Computed values

| crystal | symmetry | method | remark | result |
|---|---|---|---|---|
| CsBa2Nb3O10 | P4/mmm | DFT (r2SCAN) | has imaginary modes | minimum phonon frequency (negative if imaginary) -59 cm⁻¹; frequency of the highest phonon mode 951 cm⁻¹ |
| monoclinic Ag3Fe(AsO4)2 | #12 | r2SCAN+U | has imaginary modes | minimum phonon frequency (negative if imaginary) -74 cm⁻¹; frequency of the highest phonon mode 878 cm⁻¹; highest LO phonon frequency at Γ 876 cm⁻¹ |
| monoclinic Pb3Zr2TiO9 | #8 | DFT (r2SCAN) | has imaginary modes | minimum phonon frequency (negative if imaginary) -49 cm⁻¹; frequency of the highest phonon mode 806 cm⁻¹; highest LO phonon frequency at Γ 734 cm⁻¹ |
| rhombohedral Ba2MnTiS6 | #166 | DFT (r2SCAN) | has imaginary modes | minimum phonon frequency (negative if imaginary) -38 cm⁻¹ |
| SrYAuS3 | Cmcm | DFT (r2SCAN) | has imaginary modes | minimum phonon frequency (negative if imaginary) -29 cm⁻¹; frequency of the highest phonon mode 306 cm⁻¹ |
| monoclinic MgFeSi2O6 | #15 | r2SCAN+U | has imaginary modes | minimum phonon frequency (negative if imaginary) -67 cm⁻¹; frequency of the highest phonon mode 1147 cm⁻¹; highest LO phonon frequency at Γ 1130 cm⁻¹ |
| CoSb2F8 | C2/m | r2SCAN+U+rVV10 | has imaginary modes | minimum phonon frequency (negative if imaginary) -69 cm⁻¹; frequency of the highest phonon mode 602 cm⁻¹; highest LO phonon frequency at Γ 602 cm⁻¹ |
| tetragonal Ag2Bi2O2SeS | #99 | DFT (r2SCAN) | has imaginary modes | minimum phonon frequency (negative if imaginary) -22 cm⁻¹; frequency of the highest phonon mode 494 cm⁻¹; highest LO phonon frequency at Γ 494 cm⁻¹ |
| orthorhombic BaSb2Xe5F22 | #69 | DFT (r2SCAN) | has imaginary modes | minimum phonon frequency (negative if imaginary) -18 cm⁻¹; frequency of the highest phonon mode 674 cm⁻¹; highest LO phonon frequency at Γ 674 cm⁻¹ |
| hexagonal Th2Ta6O19 | #193 | DFT (r2SCAN) | has imaginary modes | minimum phonon frequency (negative if imaginary) -59 cm⁻¹; frequency of the highest phonon mode 984 cm⁻¹ |
| rhombohedral NaCd4P3 | #166 | DFT (r2SCAN) | has imaginary modes | minimum phonon frequency (negative if imaginary) -24 cm⁻¹; frequency of the highest phonon mode 312 cm⁻¹; highest LO phonon frequency at Γ 303 cm⁻¹ |
| monoclinic Li3OsH7 | #8 | DFT (r2SCAN) | has imaginary modes | minimum phonon frequency (negative if imaginary) -160 cm⁻¹; frequency of the highest phonon mode 2183 cm⁻¹; highest LO phonon frequency at Γ 2183 cm⁻¹ |